Computed values

| compound | case | functional | remark | result |
|---|---|---|---|---|
| indium gallium oxide (amorphous, 2 In per 1 Ga) | In atom (bonded to 5 O; 3.64 Å from the defect) at interstitial H (charge -1; as H on metal; nearest metals Ga at 1.7 Å, In at 1.9 Å, Ga at 3.0 Å, In at 3.2 Å and In at 3.4 Å) | LAK on r2SCAN geometries | such values missed their lab check, which had only other elements; a learned potential made the glass; the structure isn't a minimum in HSE06; usually not the lowest form at this charge | indium-115 quadrupolar coupling C_Q 244 MHz |
| indium gallium oxide (amorphous, 1 In per 2 Ga) | In atom (bonded to 6 O at 2.09 to 2.30 Å), defect-free, quenched sample 6 | LAK on r2SCAN geometries | such values missed their lab check, which had only other elements; a learned potential made the glass | indium-115 quadrupolar coupling C_Q 108 MHz |
| In-Ga-Zn oxide (amorphous, 4:1:1 metal atomic ratio) | In atom (bonded to 5 O at 2.06 to 2.33 Å), defect-free, quenched sample 7 | LAK on r2SCAN geometries | such values missed their lab check, which had only other elements; a learned potential made the glass | indium-115 quadrupolar coupling C_Q -199 MHz |
| In2O3 with an amorphous structure | In atom (with a share of the trapped electrons; neighbours O at 2.06, 2.13, 2.19 and 2.29 Å; nearest metal In at 2.93 Å; 2.93 Å from the defect) at interstitial H (charge -1; as a hydroxyl; nearest metals In at 2.4 Å, In at 2.6 Å, In at 2.6 Å, In at 2.9 Å and In at 2.9 Å) | LAK on r2SCAN geometries | such values missed their lab check, which had only other elements; a learned potential made the glass; it may ionize in a larger cell; metals trap two of the electrons, and in HSE06 such forms are almost never as stable as charge +1; includes a lasting rearrangement of the glass | indium-115 quadrupolar coupling C_Q 362 MHz; electric-field-gradient (EFG) asymmetry η 0.60 |
| indium zinc oxide (amorphous, 2 In per 1 Zn) | In atom (bonded to 6 O at 2.13 to 2.27 Å), defect-free, quenched sample 7 | LAK on r2SCAN geometries | such values missed their lab check, which had only other elements; a learned potential made the glass | indium-115 quadrupolar coupling C_Q 154 MHz |
| In-Ga-Zn oxide (amorphous, 3:2:1 metal atomic ratio) | In atom (bonded to 6 O; 3.11 Å from the defect) at interstitial H (charge -1; as a hydroxyl; nearest metals Ga at 2.4 Å, In at 2.7 Å, Ga at 2.8 Å, Ga at 3.0 Å and Ga at 3.0 Å) | r²SCAN | such values missed their lab check, which had only other elements; a learned potential made the glass; metals trap two of the electrons, and in HSE06 such forms are almost never as stable as charge +1 | indium-115 quadrupolar coupling C_Q 223 MHz; electric-field-gradient (EFG) asymmetry η 0.19 |
| indium zinc oxide (amorphous, 5 In per 1 Zn) | In atom (bonded to 6 O; 3.86 Å from the defect) at interstitial H (charge -1; as a hydroxyl; nearest metals Zn at 2.5 Å, Zn at 2.6 Å, In at 2.7 Å, In at 2.7 Å and In at 2.8 Å) | r²SCAN | such values missed their lab check, which had only other elements; a learned potential made the glass; it may ionize in a larger cell; metals trap two of the electrons, and in HSE06 such forms are almost never as stable as charge +1 | indium-115 quadrupolar coupling C_Q 135 MHz; electric-field-gradient (EFG) asymmetry η 0.88 |
| amorphous In-Ga-Zn oxide (In:Ga:Zn = 10:1:1) | In atom (bonded to 6 O at 2.08 to 2.44 Å), defect-free, quenched sample 7 | LAK on r2SCAN geometries | such values missed their lab check, which had only other elements; a learned potential made the glass | indium-115 quadrupolar coupling C_Q -233 MHz |
| amorphous In-Zn oxide (In:Zn = 1:2) | In atom (with a share of the trapped electrons; neighbours O at 2.08, 2.19 and 2.26 Å; nearest metal Zn at 2.62 Å; 3.16 Å from the defect) at interstitial H (charge -1; as a hydroxyl; nearest metals Zn at 2.4 Å, Zn at 2.5 Å, Zn at 2.5 Å, Zn at 2.5 Å and In at 3.1 Å) | r²SCAN | such values missed their lab check, which had only other elements; a learned potential made the glass; it may ionize in a larger cell; metals trap two of the electrons, and in HSE06 such forms are almost never as stable as charge +1; includes a lasting rearrangement of the glass | indium-115 quadrupolar coupling C_Q -436 MHz; electric-field-gradient (EFG) asymmetry η 0.46 |
| indium gallium oxide (amorphous, 3 In per 1 Ga) | In atom (bonded to 5 O; 3.63 Å from the defect) at interstitial H (charge +1; as a hydroxyl; nearest metals In at 2.6 Å, Ga at 2.6 Å, Ga at 2.7 Å, In at 2.9 Å and In at 2.9 Å) | HSE06 on r2SCAN geometries | such values missed their lab check, which had only other elements; a learned potential made the glass; the sign means little, as η is near 1 | indium-115 quadrupolar coupling C_Q -277 MHz |
| amorphous InGaZnO4 | In atom (bonded to 4 O and 1 H; to 5 O without the defect; 1.98 Å from the defect) at an O vacancy holding one H (charge -1; as H on metal; the missing O was bonded to 1 In, 1 Ga and 1 Zn; nearest metals Ga at 1.7 Å, Zn at 1.7 Å, In at 2.4 Å, Ga at 2.6 Å and In at 2.9 Å) | r²SCAN | such values missed their lab check, which had only other elements; a learned potential made the glass; it may ionize in a larger cell; metals trap two of the electrons, and in HSE06 such forms are almost never as stable as charge +1 | indium-115 quadrupolar coupling C_Q -261 MHz; electric-field-gradient (EFG) asymmetry η 0.26 |
| In-Ga-Zn oxide (amorphous, 2:3:1 metal atomic ratio) | In atom (bonded to 6 O at 2.15 to 2.27 Å), defect-free, quenched sample 5 | LAK on r2SCAN geometries | such values missed their lab check, which had only other elements; a learned potential made the glass | indium-115 quadrupolar coupling C_Q -133 MHz |